When the aqueous cleavage of the Ti-O bond of Ti(OH)3-OTi(OH)3 (a cluster model of TiO2) by OH⁻ (2 further explicit waters, etchant at 1 mol/L, hydrolysis) is calculated with B3LYP-D4/C-PCM (remark: this method missed its lab check; the metal has fewer neighbors than in many solids, so may react far more easily than its film; the metal may hold too few waters; ωB97M-V's barriers on metals are below measured ones; forms with a further bridge, which can be much lower, were left out), the free energy rise between the two structures that determine the ωB97M-V barrier (25 °C) is 42.2 kJ/mol.